Simulation summary

compound	symmetry	method	result
Mn<sub>2</sub>TaGa	Fm-3m	r2SCAN	Ga 4p electron count per atom (filled states) 2.8; Ga 4p-band center vs. E<sub>F</sub> (occupied states) -3.43 eV
C<sub>18</sub>H<sub>22</sub>CuN<sub>4</sub>O<sub>8</sub>	P-1	r2SCAN+rVV10	V<sub>zz</sub>(Cu) -6.23 ×10²¹ V/m²; electric field gradient asymmetry η at the copper nucleus 0.85; magnitude of C<sub>Q</sub>(Cu) 33.2 MHz; highest nuclear quadrupole resonance frequency of copper 18.5 MHz